Simulation summary

* HfFe₂Ge (space group Fm-3m): DFT-r2SCAN average volume per atom 13.1 Å³ per atom
* CuPbF₄ (space group I4/mcm): DFT-r2SCAN average volume per atom 14.7 Å³ per atom
* CdAgRbTe₂ (space group I-4m2): DFT-PBEsol average volume per atom 31.0 Å³ per atom
* SnRh₄ (space group I4/m): DFT-PBE average volume per atom 15.2 Å³ per atom
* SnIrU (space group P-62m): DFT-PBE average volume per atom 21.3 Å³ per atom
* Fe₂LiO₃ (space group P-1): r2SCAN+U average volume per atom 9.2 Å³ per atom
* AlBe₂CuSe₄ (space group I-42m): DFT-r2SCAN average volume per atom 19.4 Å³ per atom
* CaP4O11 (space group P21/c): r2SCAN+rVV10 average volume per atom 14.8 Å³ per atom